[PBEsol ΔSCF on r2SCAN geometries] TiN(001)/a-HfO2/TiN(001) stack with 5.2 extra O atoms per nm², Hf atom (bonded to 6 O at 2.03 to 2.38 Å and 1 Cl at 2.64 Å; bonded to the added Cl; 3.5 Å into the amorphous HfO2 from the electrode's outer plane) at interstitial Cl (2.3 Å into the amorphous HfO2 from the electrode's outer plane) in a stack (remark: atoms' shifts narrowly missed their lab check; one small model of the interface; the stack has a lower, rebuilt form; includes a wider rearrangement of the stack; the frozen core made Hf's shifts 21% too large in test molecules): ΔE_B(Hf 4f) relative to the same atom in the defect-free system = -0.37 eV, contribution of initial-state effects to the hafnium 4f XPS shift compared with the same atom without the defect = -0.43 eV, final-state term of ΔE_B(Hf 4f) relative to the same atom in the defect-free model = 0.06 eV